First-principles data

We ran DFT-PBEsol on a neutral S vacancy (next to 1 Hf and 2 Sn) in a sheet of HfSn2S3Se3 (27-atom cell, from the pure elements) and found that its defect formation energy is 1.68 eV.
When a neutral vanadium-on-Ga antisite defect in intermetallic V2FeGa (No. 40) (pure-element reservoirs, 32-atom supercell) is calculated with DFT-PBEsol, the defect formation energy is 0.82 eV.
We ran DFT (r2SCAN) on the neutral Cs self-interstitial in intermetallic CsKCdSn (No. 38) (pure-element reservoirs, 32-atom supercell) and found that its defect formation energy is 0.71 eV.
We ran DFT-PBEsol on neutral O in an interstitial position in Hf4NbCN4 (No. 8) (pure-element reservoirs, 30-atom supercell) and found that its defect formation energy is -0.13 eV.
We ran hybrid DFT (HSE06) on a neutral vacancy on the Cs sublattice in Cs2UO2Cl4 (No. 12) (pure-element reservoirs, 36-atom supercell) (remark: doubtful: it includes the strain energy of another functional's geometry) and found that its defect formation energy is 6.25 eV.
We ran hybrid DFT (HSE06) on a neutral Ag vacancy (next to 8 Ag and 4 Al) in Ag6InAl (P4/mmm) (32-atom cell, from the pure elements) (remark: doubtful: it includes the strain energy of another functional's geometry) and found that its defect formation energy is 0.74 eV.
When a neutral vacancy on the Al sublattice (next to 1 As and 3 Sb) in In3Al3As2Sb4 (No. 8) (pure-element reservoirs, 36-atom supercell) is calculated with DFT (LDA) (remark: doubtful), the defect formation energy is 1.58 eV.
We ran PET-MAD-S 1.6 (machine-learned potential) on a neutral Pt vacancy in Fr2PtH4 (I4/mmm) (28-atom cell, from the pure elements) and found that its defect formation energy is 4.73 eV.
When a neutral Si-on-Ag antisite defect (site 4 of 4) in calcium silver aluminum silicide CaAg4Al8Si (No. 99) (pure-element reservoirs, 28-atom supercell) is calculated with SG4, the defect formation energy is 0.12 eV.
We ran SG4 on a neutral As-on-In antisite defect (next to 3 As and 1 Sb) in ordered InAs0.875Sb0.125 (No. 115) (pure-element reservoirs, 32-atom supercell) (remark: doubtful: it includes the strain energy of another functional's geometry) and found that its defect formation energy is 1.45 eV.
We ran PET-OMAD-S (machine-learned potential) on a neutral Pb-on-Ba antisite defect in orthorhombic perovskite BaPbO3 (pure-element reservoirs, 30-atom supercell) and found that its defect formation energy is 3.98 eV.
We ran DFT (r2SCAN) on a neutral vacancy on the Sb sublattice in SrZnSbF (No. 129) (pure-element reservoirs, 32-atom supercell) (remark: doubtful) and found that its defect formation energy is 2.13 eV.
When a neutral vacancy on the Te sublattice (next to 4 Bi and 2 In) in indium bismuth telluride InBi3Te4 (No. 139) (pure-element reservoirs, 40-atom supercell) is calculated with hybrid DFT (HSE06) (remark: doubtful: it includes the strain energy of another functional's geometry), the defect formation energy is 0.00 eV.
We ran DFT-PBEsol on a neutral vacancy on the Se sublattice (next to 1 Cu and 3 In) in copper bismuth indium selenide CuBiIn4Se8 (No. 160) (pure-element reservoirs, 28-atom supercell) and found that its defect formation energy is 1.72 eV.
When a neutral Ga-on-Na antisite defect in sodium indium gallium fluoride NaIn2GaF6 (No. 225) (pure-element reservoirs, 40-atom supercell) is calculated with DFT-PBEsol, the defect formation energy is 3.35 eV.
When a neutral Si-on-Sn antisite defect in ordered Ti2Sn0.5Si0.5N (No. 187) (pure-element reservoirs, 32-atom supercell) is calculated with optPBE-vdW (remark: doubtful: it includes the strain energy of another functional's geometry), the defect formation energy is -0.53 eV.
We ran DFT (r2SCAN) on a neutral Te vacancy (site 5 of 7) in W2Mo2STe7 (P3m1) (36-atom cell, from the pure elements) (remark: doubtful: it includes the strain energy of another functional's geometry) and found that its defect formation energy is 1.72 eV.
We ran DFT (r2SCAN) on a neutral Ni-on-Cu antisite in TiNi2Cu (P4/mmm) (32-atom cell, from the pure elements) and found that its defect formation energy is -0.03 eV.
When a neutral Nb-on-W antisite defect (next to 4 Nb and 4 W) in intermetallic NbW3 (No. 225) (in the tungsten-rich limit, using a cell of 32 atoms) is calculated with MS1 (remark: doubtful: it includes the strain energy of another functional's geometry), the defect formation energy is 0.23 eV.
We ran DFT (LDA) on a neutral vacancy on the Ga sublattice (next to 7 Ga, 2 Ni and 2 Sc) in intermetallic Sc2CoNiGa10 (No. 123) (pure-element reservoirs, 28-atom supercell) (remark: doubtful: it includes the strain energy of another functional's geometry) and found that its defect formation energy is 1.24 eV.
When a neutral Hf-on-Sc antisite defect in intermetallic ScHf4In5 (No. 123) (pure-element reservoirs, 40-atom supercell) is calculated with DFT (r2SCAN), the defect formation energy is 0.70 eV.
We ran DFT (r2SCAN) on a neutral S-on-Se antisite defect in ordered Cd0.5Hg0.5S0.5Se0.5 (No. 31) (pure-element reservoirs, 32-atom supercell) and found that its defect formation energy is -0.08 eV.
We ran DFT-PBEsol on a neutral vacancy on the Mo sublattice (site 3 of 4) in intermetallic TiMo7 (No. 123) (in the molybdenum-rich limit, using a cell of 32 atoms) and found that its defect formation energy is 3.95 eV.
When a neutral Sc-on-As antisite defect in ordered Sc5Sb1.5As1.5 (No. 189) (pure-element reservoirs, 32-atom supercell) is calculated with PET-OMAD-S (machine-learned potential), the defect formation energy is 3.75 eV.